Calculated properties

At the WC level, RhAl8(100) surface (I4/mmm, #139) (8.4 Å thick layer) shows a computed band gap of 0.00 eV.
According to PBEsol, PbSnSeTe (Pmm2, #25) has a computed band gap of 0.00 eV.
According to HSE06, the (100) surface of Au3Cu (Pmmn) (11.6 Å film) has a computed band gap of 0.00 eV. In the lab, bulk Au3Cu (ordered L1_2, Pm-3m) shows a band gap of 0 eV (metallic, no gap).
At the r²SCAN level, SrZnGa(100) surface (Imm2, #44) (4.6 Å thick layer) shows a computed band gap of 0.00 eV.